Simulation summary

HSE06 gives Cs2Ni3S4 [No. 69] a computed band gap of 2.42 eV.
r2SCAN+rVV10 gives LiTlCdSe3 [Cm] a distance to the next valence band of 0.00 eV.
r2SCAN gives Ti3NbRh2 [No. 123] a plasma frequency of 4.04 eV, a rms Fermi velocity of 3.72 ×10⁵ m/s, a resistivity times mean free path of 12.1 ×10⁻¹⁶ Ω m², a lowest plasma frequency of 2.41 eV, a highest plasma frequency of 4.64 eV and a resistivity times mean free path along best axis of 9.31 ×10⁻¹⁶ Ω m².
r2SCAN gives La6Pt13Zn4 [No. 229] a permittivity at 633 nm (ε1) of 0.28 and a permittivity at 633 nm (ε2) of 17.